First-principles data

Task: estimate the optB88-vdW//rev-vdW-DF2 result for the reaction MoOCl2* → MoOCl* + Cl* on Mo(321) (remark: this method puts whole depositions too far uphill).
Answer: surface reaction energy ΔE, each adsorbate in its own cell -0.70 eV

Q: What does r2SCAN+rVV10 give for the reaction Ru(EtCp)(NC4H4) → Ru(EtCp)* + NC4H4* (Ru(EtCp)(NC4H4) = (ethylcyclopentadienyl)(pyrrolyl)ruthenium) on bare Ru(0001) surface (1.01 nm² cell) (remark: not checked against measurements)?
A: The reaction energy before product desorption, relative to the separated reactants is -3.98 eV.

Q: What does PBE0-D3(BJ) on r2SCAN+rVV10 geometries give for the reaction Si-O + H2O → Si-OH + H-O of one molecule with one Si-O bond in vitreous SiO2 (at one 1.65 Å bond picked for a low product, with the attacked Si bonded to 4 O, and the leaving O to 2 Si at an angle of 157° to the bond) (remark: the same calculation in r2SCAN+rVV10 missed its lab check on reaction energies; a learned potential made the glass)?
A: The overall reaction energy from the free gas molecule and guest-free glass to the product (negative if downhill) is -0.80 eV.